Simulation summary

| Formula | System | Functional | Remark | Thermodynamic transition level ε(0/-2) relative to the β-Ga2O3 VBM [eV] | Transition level below conduction band of β-Ga2O3 (0/-2) [eV] | Defect level (0/-2) above EV of a-Al2O3 [eV] | Ec − E(0/-2), amorphous Al2O3 [eV] |
|---|---|---|---|---|---|---|---|
| interstitial O near the amorphous Al2O3/β-Ga2O3(-201) interface | 3.1 Å into the amorphous Al2O3 from interface 1, bonded to 2 Al + 1 O at charge +2, bonded to 3 Al at charge -2 | HSE06 | one site in one model; this method missed its lab check | 2.93 | 1.27 | 2.25 | 3.19 |